DFT results

O3≡Si• dangling bond near the SiO2/Si0.5Ge0.5(001) interface, with the Si0.5Ge0.5 pseudomorphically strained to Si, 3.2 Å into the amorphous SiO2 from interface 2 | DFT-HSE06 (remark: one site in one model; one charge is only metastable; this method missed its lab check) | transition level above valence band of amorphous SiO2 (0/-1): 5.44 eV | transition level below conduction band of amorphous SiO2 (0/-1): 2.03 eV
amorphous ternary oxide containing indium and gallium in a mole ratio of 2 to 1, O atom (of a hydroxyl; neighbours Ga at 1.98 Å (which has 5 O), Ga at 2.10 Å (5 O), In at 2.14 Å (6 O); H at 1.005 Å; 1.01 Å from the defect) at interstitial H (charge +1; as a hydroxyl; nearest metals Ga at 2.5 Å, Ga at 2.6 Å, In at 2.7 Å, In at 2.8 Å and In at 2.9 Å) | DFT-r2SCAN (remark: not checked against measurements; a learned potential made the glass; without the cell's charged background, about 0.2 eV higher per unit of positive charge; with the core hole its sign may differ) | initial-state O 1s binding-energy shift (relative to its element's mean in the defect-free film): 0.93 eV | initial-state O 1s binding-energy shift (relative to the same atom without the defect): 1.14 eV
the gas-phase dissociative ionization e⁻ + ZrMeCl3 → ZrMeCl2 + Cl⁺ + 2 e⁻ | PBE0-D3(BJ)//ωB97X-D3(BJ) (remark: not checked against measurements) | thermochemical threshold energy at 0 K: 18.05 eV
surface reaction CH3N* → CH2N* + H* on the Al-terminated γ-TiAl(110) surface | RPBE//rev-vdW-DF2 (remark: not checked against measurements) | reaction energy (each species adsorbed separately): -0.07 eV